crystal & space group & system & method & overall energy of reaction per atom etched [eV] \\
\hline
bulk CuI & F-43m & etch reaction CuI(s) + pyridine(g) → CuI(py)(g) (py = pyridine) & r2SCAN+rVV10 & 0.57 \\